PBEsol on rescaled r2SCAN geometries predicts that cleavage through a sheet of Zr on Cu sites in the (111) plane of Cu (Fm-3m) (4.52 Zr per nm² or 1 per 4 primitive cells of the plane, neutral cell, cut between atomic planes 2.06 Å apart) (remark: the same calculation in r2SCAN missed its lab check) has a change in relaxed cleavage energy per zirconium atom (energy of segregation from the crystal to the cleaved surface, negative means embrittlement) of -0.78 eV and a change in relaxed work of separation ΔW_sep/W_sep,0 relative to the pure crystal of -17.4 %.